First-principles data

crystal & symmetry & case & measured & theory & result \\
\hline
palladium silicide (Pd2Si) & P-62m & - & - & r²SCAN & shear modulus of elasticity 54 GPa; Young's modulus 147 GPa \\
ordered Mg0.75Hg0.25Te & P-43m & - & - & r2SCAN+rVV10 & minimum site-exchange energy of two unlike atoms -0.02 eV \\
hcp Hf & - & (0001) surface & Hf (P63/mmc): work function 3.9 eV (commercially pure, 0.2-3% Zr) & r2SCAN+rVV10 & work function 4.56 eV \\
intermetallic ScNi4Au & F-43m & (1 1 1) surface & - & r²SCAN & O adsorption energy (r2SCAN) -0.88 eV; C adsorption energy (r2SCAN) 1.98 eV; r²SCAN adsorption energy difference ΔE_C* − ΔE_O* 2.859 eV \\
ordered YSe0.75S0.25 & Cmmm & - & - & r²SCAN & E_f -2.08 eV per atom \\
AsS2 & C2/m & - & - & G₀W₀@r2SCAN & calculated G₀W₀ gap 1.58 eV \\
titanium niobium carbide (Ti5NbC3) & C2/m & - & - & r²SCAN & calculated density 5.05 g/cc; energy relative to the most stable decomposition products 49 meV/atom; E_coh per atom 6.56 eV per atom; electronic DOS g(EF) 0.53 per eV per atom \\
thorium iron boride (Th2FeB10) & Pbam & (2 0 1) surface, NM calculation & - & r²SCAN & work function 3.80 eV \\
Nb4BeC2 & C2/m & (101) surface & - & RPBE & DFT-RPBE adsorption energy E_ads of N -3.33 eV \\
intermetallic Ti2W & C2/m & - & - & r²SCAN & volume 16.6 Å^3/atom \\
Na2In2SiS6 & Cc & - & - & r2SCAN+rVV10 & B0 26 GPa \\
pyroxene-type BiGaO3 & - & neutral O vacancy, under oxygen-rich conditions & - & r²SCAN & formation energy E_f 4.05 eV \\